Computed values

| Compound | Symmetry | Case | Method | Remark | Result |
|---|---|---|---|---|---|
| an As vacancy near the interface of pseudomorphic In0.5Ga0.5As on InP(001) | - | 3.7 Å into the In0.5Ga0.5As from interface 1, at a site bonded to 2 Ga + 2 In | HISS | one site in one model; the defect moves or rebonds away from this site; not converged with the cell's size; the same calculation in HSE06 missed its lab check | U_eff = E(q+1) + E(q−1) − 2E(q) at q = -2 -0.34 eV |
| gas-phase dissociative electron attachment e⁻ + Nb(O)H(OiPr)2 → NbO(OiPr)2 + H⁻ | - | - | r2SCAN-D4//ωB97X-D3(BJ) | not checked against measurements | thermochemical threshold at 0 K 2.43 eV |
| GaAlAs2:C (P-4m2, [C] = 6.8×10²⁰ cm⁻³, 3.12% of As sites) | - | ordered alloy supercell, periodic charge-neutral doping, pristine r2SCAN lattice constants, SOC not included | LAK on r2SCAN geometries | the same calculation in HSE06 missed its lab check | theoretical doping-induced change in the separation of the host-like conduction and valence band edges -0.041 eV |
| clean Si0.75Ge0.25(001)-(2×1) surface | - | band of the wag of PH2 bonded to Si (one mode per cell) at the reacting site after the step PH3(g) → PH2* + H* (at the two atoms of one dimer (bare Si and bare Si)), slab model with a cell area of 2.4 nm² | r2SCAN+rVV10 | the product may have lower forms | harmonic vibrational frequency 636 cm^-1 |
| transition state for conversion of MoI4 and N2H4 into Mo(NH2NH)I3 and HI by homogeneous vapor-phase protonolysis | - | triplet pathway | ωB97X-D3(BJ) | - | Mo···I separation in the bond undergoing cleavage 4.50 angstrom; Mayer bond order of the scissile molybdenum–iodine bond 0.04; H···N separation in the bond undergoing cleavage 1.38 angstrom; Mayer bond order of the scissile hydrogen–nitrogen bond 0.28; length of the forming Mo–N bond 2.00 angstrom; MBO of the forming Mo–N bond 1.28 |
| CoSi2 | Fm-3m | added Sb atom, having taken the site of one Si, which it pushed off | r2SCAN | probably only metastable against splitting into two defects | distance of the Sb defect from the nearest ideal Si lattice position 0.06 angstrom |
| the gas-phase ligand exchange ReF6 + AlCl3 → ReClF5 + AlCl2F | - | - | transition-state theory with Eckart tunneling on PW6B95-D3(BJ)//ωB97X-D3(BJ) | not checked against measurements; overstated, as the saddle lies below the reactants; strong spin-orbit coupling is left out | decadic logarithm of the reaction rate constant in cm³ per molecule per second at 100 °C in the high-pressure limit -14.1; decadic logarithm of the reaction rate constant in cm³ per molecule per second at 200 °C in the high-pressure limit -14.3; decadic logarithm of the reaction rate constant in cm³ per molecule per second at 300 °C in the high-pressure limit -14.4; decadic logarithm of the reaction rate constant in cm³ per molecule per second at 400 °C in the high-pressure limit -14.5 |
| amorphous 3:2:1 indium-gallium-zinc oxide | - | In atom (bonded to 6 O; 3.47 Å from the defect) at interstitial H (charge -1; as H on metal; nearest metals In at 1.8 Å, Ga at 2.4 Å, Ga at 2.9 Å, In at 2.9 Å and Zn at 3.0 Å) | r2SCAN | such values missed their lab check, which had only other elements; a learned potential made the glass; usually not the lowest form at this charge | ¹¹⁵In NMR quadrupolar coupling parameter C_Q -160 MHz; quadrupole asymmetry parameter η 0.44 |